[r2SCAN+rVV10] polar o-phase (Pca21) Hf₀.₅Zr₀.₅O₂ (001) film with 8 layers of metal ions and vacuum on both sides, polar axis c, Hf and Zr in alternate planes, bare, faces named by its polarization as cut (remark: not checked against measurements): energy of the parent bulk crystal relative to the bulk monoclinic (P21/c) phase = 39.3 meV per cation
[r2SCAN+rVV10] a free-standing (112) film of 6 cation layers cut from tetragonal (P42/nmc) ZrO2, indexed on a 3.6 × 3.6 × 5.2 Å cell, bare, held to its symmetry (remark: not checked against measurements): energy of the parent bulk crystal relative to the bulk monoclinic (P21/c) phase = 60.9 meV per cation
[HSE06 on r2SCAN+rVV10 geometries] polar o-phase (Pca21) HfO₂ (011) film with 8 layers of metal ions and vacuum on both sides, polar axis c, with 1 × (O added as a peroxide) on each face per 37 Å² cell (remark: not checked against measurements): energy of the parent bulk crystal relative to the bulk monoclinic (P21/c) phase = 72.4 meV per cation